HSE06 on r²SCAN geometries run on amorphous Ga2O3, O atom (bonded to 3 Ga; 3.28 Å from the defect) at interstitial H (charge -1; as a hydroxyl; nearest metals Ga at 2.5 Å, Ga at 2.6 Å, Ga at 3.1 Å, Ga at 3.1 Å and Ga at 3.2 Å) (remark: such values missed their lab check; a learned potential made the glass; metals trap two of the electrons; includes a lasting rearrangement of the glass) finished: ¹⁷O quadrupole coupling C_Q (eQV_zz/h) = 6.45 MHz
LAK on r²SCAN geometries run on amorphous In-Zn oxide (In:Zn = 2:1), O atom (bonded to 3 In and 1 Zn at 2.00 to 2.32 Å), defect-free, quenched sample 7 (remark: such values missed their lab check; a learned potential made the glass) finished: ¹⁷O quadrupole coupling C_Q (eQV_zz/h) = -2.87 MHz